Calculated properties

compound	symmetry	system	functional	calculated VBM–CBM gap [eV]	lab value
InAlPb2	P4/mmm	-	r²SCAN	0.00	-
elemental sulfur (S)	P3₂21	shear strain of +3.6% between the [11̄00] and [112̄0] directions	PBEsol0	4.00	unstrained S (Fddd): band gap = 2.65 eV (298 K)